Calculated properties

We ran HISS on substitutional Te in silicon (Si) (net magnetization 1 μB (q = +1), 0 μB (q = 0)) (remark: such barriers missed their lab check, and real ones can be far lower) and found that its E$_{b}$ (Marcus), electron capture, q = +1 is 0.21 eV.
When a Ga atom (bonded to 4 O; 3.44 Å from the defect) at an O vacancy (charge 0; the missing O was bonded to 1 In, 1 Ga and 2 Zn; nearest metals Ga at 1.5 Å, Zn at 1.5 Å, Zn at 2.3 Å, In at 2.7 Å and Ga at 3.4 Å) in amorphous oxide with a metal composition of In:Ga:Zn = 1:3:2 is calculated with LAK on r²SCAN geometries (remark: such values missed their lab check; a learned potential made the glass; the sign means little, as η is near 1), the ⁷¹Ga quadrupole coupling C_Q (eQV_zz/h) is 16.3 MHz.